DFT results

Q: What does r²SCAN give for Ag₂BaF₂SrTe₂ (space group P4mm)?
A: The mean electron effective mass is 0.29 m_e.

Task: estimate the r2SCAN+rVV10 result for Cs₃Er₂Se₆Sm (space group C2/m).
Answer: mean electron effective mass 0.46 m_e